First-principles data

* Cu8Al [#139]: DFT-r2SCAN permittivity at 633 nm (ε1) -13, permittivity at 633 nm (ε2) 4.8